First-principles data

[LDA] SC16 GaAs, (001) biaxial strain, ε = +2.4%: energy relative to the unstrained cell = 9.926 meV/atom, mean in-plane stress, positive in tension = 3.071 GPa
[PET-OMat-S (machine-learned potential)] Al4ZrTi2O12 (#148), +3% axial strain in the [11-20] direction: energy relative to the unstrained cell = 7.466 meV/atom, uniaxial stress, positive in tension = 7.929 GPa
[PET-OMat-S (machine-learned potential)] HfPd2In (P4/mmm), -0.75% uniaxial strain along [100]: energy relative to the unstrained cell = 0.168 meV/atom, uniaxial stress, positive in tension = -0.425 GPa
[PET-MAD-S 1.6 (machine-learned potential)] CdGa4Sb4Se (#160), (0001) biaxial strain, ε = -0.8%: energy relative to the unstrained cell = 1.188 meV/atom, mean in-plane stress, positive in tension = -0.838 GPa
[MACE-MPA-0 (machine-learned potential)] BaTi2O5 (#62), (100) in-plane biaxial strain of +1.5%, no out-of-plane cell relaxation: energy relative to the unstrained cell = 4.637 meV/atom, mean in-plane stress, positive in tension = 3.237 GPa
[r2SCAN] AgCu2In5 (#8), (001) biaxial strain, ε = -0.8%: energy relative to the unstrained cell = 0.796 meV/atom, mean in-plane stress, positive in tension = -0.639 GPa
[PET-OMat-S (machine-learned potential)] CoNiB (Aem2), -1.5% biaxial strain in the (100) plane: energy relative to the unstrained cell = 5.785 meV/atom, mean in-plane stress, positive in tension = -7.240 GPa
[rigid-ion Morse (force field)] Ba3Ti2O7 (#44), (010) biaxial strain, ε = -3% (remark: doubtful): energy relative to the unstrained cell = 16.56 meV/atom, mean in-plane stress, positive in tension = -6.555 GPa
[r2SCAN] HgPb3Se2Te2 (#65), (010) in-plane biaxial strain of +2.4%, no out-of-plane cell relaxation (remark: doubtful): energy relative to the unstrained cell = 14.16 meV/atom
[PBEsol] Ag3AlGa2S6 (#159), +1.6% axial strain in the [11-20] direction: energy relative to the unstrained cell = 1.062 meV/atom, uniaxial stress, positive in tension = 1.178 GPa
[SevenNet-l3i5 (machine-learned potential)] Y2ScAlO6 (R-3), +0.8% uniaxial strain along [0001]: energy relative to the unstrained cell = 0.488 meV/atom, uniaxial stress, positive in tension = 1.672 GPa
[PET-OMat-S (machine-learned potential)] V5Cr3 (#123), +2% axial strain in the [110] direction: energy relative to the unstrained cell = 0.743 meV/atom, uniaxial stress, positive in tension = 1.023 GPa
[N12] SnGe2C3Si2 (#1), (001) biaxial strain, ε = -1.2%: energy relative to the unstrained cell = 3.425 meV/atom, mean in-plane stress, positive in tension = -3.196 GPa
[LDA] O1-NiO2 (P-3m1), +2.25% shear strain between [11-20] and [1-100]: energy relative to the unstrained cell = 2.021 meV/atom, shear stress = 3.178 GPa
[MEAM (force field)] B1 NbC, (110) biaxial strain, ε = -0.8%: energy relative to the unstrained cell = 2.932 meV/atom, mean in-plane stress, positive in tension = -4.995 GPa
[vdW-DF2] NaAgCdSeS (#156), -1.5% axial strain in the [1-100] direction: energy relative to the unstrained cell = 0.538 meV/atom, uniaxial stress, positive in tension = -0.416 GPa
[PET-MAD-S 1.6 (machine-learned potential)] TlCu3Se2 (#12), (001) biaxial strain, ε = +1.5%: energy relative to the unstrained cell = 1.519 meV/atom, mean in-plane stress, positive in tension = 0.826 GPa
[GFN1-xTB (tight binding)] Bi8Te3 (#166), (0001) in-plane biaxial strain of -1.5%, no out-of-plane cell relaxation: energy relative to the unstrained cell = 7.225 meV/atom, mean in-plane stress, positive in tension = -2.432 GPa
[PET-MAD-S 1.6 (machine-learned potential)] Pd5Cu4 (#139), (100) biaxial strain, ε = -1%: energy relative to the unstrained cell = 1.855 meV/atom, mean in-plane stress, positive in tension = -2.199 GPa
[SOGGA11] SrTlO6I (#149), -2% axial strain in the [1-100] direction: energy relative to the unstrained cell = 2.187 meV/atom, uniaxial stress, positive in tension = -1.921 GPa
[PET-OMat-S (machine-learned potential)] CoIn3 (#136), +1.5% axial strain in the [110] direction: energy relative to the unstrained cell = 1.172 meV/atom, uniaxial stress, positive in tension = 1.202 GPa
[PET-OMAD-S (machine-learned potential)] BaPtN (#131), [100]–[001] shear strain: +4.5%: energy relative to the unstrained cell = 3.464 meV/atom, shear stress = 1.213 GPa
[vdW-DF2] 2H-MoTe2 (#194), [1-100]–[0001] shear strain: +6.75%: energy relative to the unstrained cell = 1.957 meV/atom, shear stress = 0.232 GPa
[PET-OMAD-S (machine-learned potential)] Sn2MgO3 (#31), (001) biaxial strain, ε = +2%: energy relative to the unstrained cell = 2.768 meV/atom, mean in-plane stress, positive in tension = 1.006 GPa
[HSE06] HfPtGe (Pnma), +0.5% biaxial strain in the (010) plane: energy relative to the unstrained cell = 0.787 meV/atom, mean in-plane stress, positive in tension = 1.498 GPa
[rev-vdW-DF2] Bi4Te4SeS (#10), -2.25% axial strain in the [010] direction: energy relative to the unstrained cell = 2.918 meV/atom, uniaxial stress, positive in tension = -1.282 GPa
[MACE-MPA-0 (machine-learned potential)] NdAlSi2 (P-3m1), +1.6% biaxial strain in the (0001) plane: energy relative to the unstrained cell = 4.492 meV/atom, mean in-plane stress, positive in tension = 2.134 GPa
[PET-MAD-S 1.6 (machine-learned potential)] Si2CP4 (#41), [010]–[100] shear strain: +3.6%: energy relative to the unstrained cell = -0.010 meV/atom, shear stress = 0.037 GPa
[r2SCAN] Rb2GeClBr5 (#107), (001) biaxial strain, ε = +1.6%: energy relative to the unstrained cell = 0.836 meV/atom, mean in-plane stress, positive in tension = 0.281 GPa
[GFN1-xTB (tight binding)] wurtzite InP (P63mc), -0.8% biaxial strain in the (10-10) plane: energy relative to the unstrained cell = 1.248 meV/atom, mean in-plane stress, positive in tension = -0.931 GPa
[PET-OMat-S (machine-learned potential)] FeNi5 (#123), (001) biaxial strain, ε = +1%: energy relative to the unstrained cell = 1.506 meV/atom, mean in-plane stress, positive in tension = 2.152 GPa
[PET-MAD-S 1.6 (machine-learned potential)] ZnSnP14 (Pnma), -1.5% uniaxial strain along [010]: energy relative to the unstrained cell = 2.599 meV/atom, uniaxial stress, positive in tension = -2.533 GPa